Compound & Space group & Functional & N(E) within ~0.2 eV of E$_F$ [states/eV per atom] \\
\hline
A15 GeV$_3$ & Pm$\bar{3}$n & PBE & 1.482 \\